Computed values

| formula | symmetry | system | theory | result |
|---|---|---|---|---|
| C₅Si₇ | P3m1 | at 4.5 GPa | GFN1-xTB (tight binding) | average DOS within approximately ±0.4 eV of the Fermi level 0.162 states/eV per atom |
| NbTaTiLaO₈ | P2 | - | DFT (PBEsol) | average DOS within approximately ±0.4 eV of the Fermi level 0.362 states/eV per atom; spin polarization around the Fermi energy 62.27 %; largest on-site spin moment 0.627 Bohr magnetons |
| Mo₃Nb₂TiN₆ | P3m1 | +6.75% shear strain between [11-20] and [1-100] | DFT (PBEsol) | average DOS within approximately ±0.4 eV of the Fermi level 0.408 states/eV per atom; strain-induced change in total energy 23.14 meV per atom; τ_shear 11.33 GPa |
| In₈AuCuMn₂ | P422 | - | DFT (PBE) | average DOS within approximately ±0.4 eV of the Fermi level 0.540 states/eV per atom; spin polarization around the Fermi energy 1.78 %; largest on-site spin moment 3.372 Bohr magnetons |